Within DFT-PBEsol, the dilute limit of Ru doping in triclinic Zr$_{7}$N$_{8}$ (P-1) is found to have an E$_{sol}$(Ru_Zr) of 1.17 eV, a Zr-site substitutional solution enthalpy of Ru at solute saturation of 1.17 eV and a volume change per Ru atom substituting for Zr of -4.8 Å³.